* La2NCl3 in Ibam, holes: HSE06 + spin-orbit coupling Seebeck coefficient at 900 K (doping 1e+18 per cm³) 813 μV/K, Seebeck coefficient at 900 K (doping 1e+19 per cm³) 615 μV/K, Seebeck coefficient at 900 K (doping 1e+20 per cm³) 417 μV/K, Seebeck coefficient at 900 K (doping 1e+21 per cm³) 224 μV/K
* SrLaCuGaO5 in Cm: DFT-r2SCAN magnetic moment 0.00 μB per atom